DFT results

compound	case	functional	remark	E_bind (>0 if bound) with respect to 2 separate H_i at 4.0 Å inside a-SiO₂, EF at the a-HfO₂ mid-gap [eV]	Eb (positive = bound) vs. 2 isolated interstitial H atoms 4.0 Å into a-SiO₂, EF at the CBM of a-HfO₂ [eV]
near-interfacial V_O defect containing 2 added H atoms, a-HfO₂ on a-SiO₂	0.8 Å into the a-SiO₂ from interface 1	HSE06 hybrid DFT	one site in one model; not checked against measurements	1.12	-1.42